DFT results

With r2SCAN meta-GGA, we obtain for Ag2V2O7 (space group C2/m) an effective mass of electrons of 2.70 m_0.
With r2SCAN+U+rVV10, we obtain for InCrCl6 (space group C2) an effective mass of electrons of 18.00 m_0.
Calculations on C20H10Br2N2 (space group C2/c) with HSE06 hybrid DFT yield a theoretical VBM–CBM gap of 2.4 eV.
With r2SCAN meta-GGA, we obtain for YZnGa (space group P63/mmc) an interband part of Im ε(ω) at a photon energy of 3 eV of 11 and an interband part of Im ε(ω) at a photon energy of 5 eV of 10.